First-principles data

According to DFT-r2SCAN, KAt [F$\bar{4}$3m] has an energy relative to the rock-salt phase of 135.7 meV per atom.